DFT results

HfGeSe (100) in P4/nmm, #129, 11.1 Å film / r2SCAN (remark: doubtful: the gap is so narrow that the bands may be crossed or inverted) / calculated smallest direct gap: 0.116 eV
B3P2As (11-20) in P3m1, #156, 9.8 Å film / SCAN+rVV10 / calculated smallest direct gap: 1.106 eV
La2S3 (010) in C2/m, #12, 18.9 Å film / HISS / calculated smallest direct gap: 3.479 eV; vs measured: bulk La2S3 (γ, Th3P4-defect structure, I-43d): optical gap 2.9 eV
Pb2CdSeTe2 (010) in Imm2, #44, 9.3 Å film / HISS+SOC / calculated smallest direct gap: 0.830 eV
AgCuAl2S4 (100) in I-42m, #121, 8.0 Å film / PBEsol / calculated smallest direct gap: 0.885 eV
Sn3GeO8 in Immm / HSE06 / calculated smallest direct gap: 2.978 eV
BaAgBiS3 in P21/m, #11 / GW (G0W0@r²SCAN) / calculated smallest direct gap: 1.881 eV
Cu2O3 (010) in Fdd2, #43, 14.9 Å film / r2SCAN (remark: doubtful: the gap is so narrow that the bands may be crossed or inverted) / calculated smallest direct gap: 0.363 eV
RbAgC2 in P4/mmm / HSE06 / calculated smallest direct gap: 3.850 eV
K2HgSeTe in P21/m, (100) surface, 15.9 Å film / HISS+SOC / calculated smallest direct gap: 1.939 eV
PdTl2F6 (110) in Fm-3m, #225, 9.0 Å film / r2SCAN / calculated smallest direct gap: 2.066 eV
In2SSe2 in C2/m / HISS / calculated smallest direct gap: 2.526 eV
Tl2PtCl6 in Fm-3m / HSE12s / calculated smallest direct gap: 3.138 eV
HfPt2Se3Te3 in Cm, #8, nanosheet, 1 layer / HSE06+D3(BJ) / calculated smallest direct gap: 1.055 eV
Li2BaSiTe4 (100) in I-42m, #121, 7.5 Å film / HSE06 / calculated smallest direct gap: 2.479 eV
ZnGaNO in Pmc21, (010) surface, 5.6 Å film / PBEsol / calculated smallest direct gap: 1.877 eV